DFT results

formula & system & method & remark & result \\
\hline
interstitial H near the interface of orthorhombic Hf0.5Zr0.5O2(100) on amorphous Al2O3 & 5.4 Å into the amorphous Al2O3 from interface 2, bonded to 1 O at charge +1, bonded to 2 Al at charge -1 & DFT (r2SCAN) & one site in one model; one charge is only metastable; the same calculation in HSE06 missed its lab check & ε(+1/0) above the valence band of orthorhombic-phase Hf0.5Zr0.5O2 4.64 eV \\
an O vacancy with added H near the interface of orthorhombic Hf0.5Zr0.5O2(100) on amorphous SiO2 & 5.9 Å into the orthorhombic Hf0.5Zr0.5O2 from interface 1 & TASK & one site in one model; the passivant doesn't stay bonded at the defect; a nearby site is lower; a lower state of another sort isn't counted; its depth differs with its charge; the same calculation in HSE06 missed its lab check & ε(+3/+1) above the valence band of orthorhombic-phase Hf0.5Zr0.5O2 1.77 eV \\